Computed values

- Cd4 Hg2 S1 Te5 (space group P3m1), neutral antisite Hg on the Te sublattice (site 4 of 5), 36-atom supercell, elemental reference states: DFT (PBE) energy of formation 2.4 eV
- Cu2 Ga1 O4 Sc1 (space group P-3m1), Ti incorporated on the Ga sublattice, 1 of 4 replaced: DFT (PBEsol) (remark: doubtful: the moment doesn't fit the electron count, so bands are partly filled on this k-mesh) M_tot per cell 0.875 Bohr magnetons, largest on-site spin moment 0.552 Bohr magnetons
- N5 Sc4 Y1 (space group C2/m), C incorporated on the N sublattice (next to 4 Sc and 2 Y), with 6.67% carbon: DFT (PBEsol) (remark: doubtful) M_tot per cell 0.100 Bohr magnetons, largest on-site spin moment 0.022 Bohr magnetons
- S2 Se4 Sn3 (space group C2/m): r2SCAN+D3(BJ) enthalpy of formation -0.5 eV/atom
- HfZrTi4V2Si8 (space group Cmmm): PET-OMat-S (machine-learned potential) enthalpy of formation -0.4 eV/atom
- Hf1 La1 Na1 O6 Zr1 (space group Cm): DFT (r2SCAN) mean bond length at the Zr site for 6-fold coordination 2.097 Å, mean bond length at the Hf site for 6-fold coordination 2.072 Å
- (11-20)-oriented Cd1 Mg1 S1 Se1 surface (space group R3m), t_film = 8.3 Å: WC electron affinity (EA) 3.8 eV
- Na2Au (space group I4/mcm), (101) surface, 11.2 Å film: DFT (PBE) vacuum work function 2.8 eV
- Ge3 La1 Rh1 (space group I4mm), Sn incorporated on the Ge sublattice (4-fold site), 1 of 15 replaced: DFT (r2SCAN) cell length a 4.458 Å, c 10.15 Å, mean dopant–neighbour distance over the 4 closest atoms 2.696 Å, relative change in mean atomic volume 1.732 %
- Hf1 Pt1 Si1 (space group Pnma), Al incorporated on the Si sublattice, 1 of 8 replaced: RPBE (remark: doubtful: it includes the strain energy of another functional's geometry) energy of substitution 0.5 eV
- (010)-oriented Co1 In2 Na3 O6 surface (space group C2/m), t_film = 4.7 Å: PET-MAD-S 1.6 (machine-learned potential) surface energy per unit area 1.5 J/m2
- Al1 As1 In1 P1 (space group R3m): HSE06@PBE calculated lowest direct band-gap energy E_dir 1.520 eV
- rhombohedral Sb2Te3 (space group R-3m), Mg substituting for Sb, 12.5% Mg: r2SCAN+D3(BJ) cell length a 4.243 Å, c 30.62 Å, mean dopant–neighbour distance over the 6 closest atoms 2.975 Å, relative change in mean atomic volume -2.685 %
- (100)-oriented Mo2 Nb1 surface (space group Fmmm), t_film = 8.0 Å: WC vacuum work function 3.5 eV
- (001)-oriented fcc gold surface, t_film = 8.3 Å: DFT (PBEsol) density of states within about 0.2 eV of the Fermi energy 0.282 states/eV per atom
- diboron trioxide (space group R-3c), 2D form, number of layers: 2: r2SCAN+rVV10 electron affinity (EA) 1.7 eV